DFT results

V2Ni13 [P-1] by HSE06 → D(E) averaged from about 0.4 eV below to about 0.4 eV above E_F 0.727 states/eV per atom
Sn2Co2CuAg3 [R-3m], Cu_Co (q = 0), supercell size: 32 atoms by r²SCAN → D(E) averaged from about 0.4 eV below to about 0.4 eV above E_F 0.408 states/eV per atom, spin polarization near the Fermi level -35.20 %
Ga6La [P4/nbm] by r2SCAN+SOC → D(E) averaged from about 0.4 eV below to about 0.4 eV above E_F 0.230 states/eV per atom
In7AgBa2 [P-4m2], v_In (q = 0) (site 1 of 5), supercell size: 30 atoms by HSEsol → D(E) averaged from about 0.4 eV below to about 0.4 eV above E_F 0.371 states/eV per atom
Sc4InS2 [Cmcm], neutral In vacancy, 28-atom cell by HISS → D(E) averaged from about 0.4 eV below to about 0.4 eV above E_F 0.479 states/eV per atom
MoZr5 [P4/mmm] by SG4 → D(E) averaged from about 0.4 eV below to about 0.4 eV above E_F 1.519 states/eV per atom
AuCa2Ge2 [C2/m] by WC → D(E) averaged from about 0.4 eV below to about 0.4 eV above E_F 0.300 states/eV per atom
CsCl-type RhMn, v_Mn (q = 0), supercell size: 32 atoms by GGA-PBEsol → D(E) averaged from about 0.4 eV below to about 0.4 eV above E_F 0.866 states/eV per atom, spin polarization near the Fermi level 68.73 %, total spin magnetic moment of the cell 58.45 μ_B, highest spin magnetic moment among all atomic sites 3.431 μ_B
Ni2HfAs2 [P-3m1], Co_Ni, 1 out of 12 by HSE06 → D(E) averaged from about 0.4 eV below to about 0.4 eV above E_F 0.407 states/eV per atom
AlB2 [P6/mmm], Li_Al, 1 out of 24 by HSEsol+SOC → D(E) averaged from about 0.4 eV below to about 0.4 eV above E_F 0.096 states/eV per atom
FeMnSi2 [P4/mmm], Si_Fe (q = 0), supercell size: 32 atoms by LDA → D(E) averaged from about 0.4 eV below to about 0.4 eV above E_F 0.645 states/eV per atom
InRuLa [P31m] by HSE06 → D(E) averaged from about 0.4 eV below to about 0.4 eV above E_F 0.582 states/eV per atom